formula; space group; system; functional; result
Al1 Pt9 Sn2; P4/mmm, no. 123; Zn(Pt) defect (site 3 of 4), 1 of 36 replaced; PBEsol; density of states within about 0.4 eV of the Fermi level 0.355 states/eV per atom
Ru2B3; P63/mmc; -; HISS+SOC; density of states within about 0.4 eV of the Fermi level 0.142 states/eV per atom
Co7 Rh3; P6̄m2, no. 187; Zn(Co) defect (site 3 of 4), doped with 4.76% zinc; PBEsol; "density of states within about 0.4 eV of the Fermi level 1.145 states/eV per atom; spin polarisation near the Fermi level -20.19 %; net spin moment of the cell 38.66 μB; largest spin moment on one atom 1.814 μB"
Ca1 Sc2 Se4 Y1; P2/m, no. 10; Sr(Ca) defect, 1 of 4 replaced; HSE06; density of states within about 0.4 eV of the Fermi level 0.411 states/eV per atom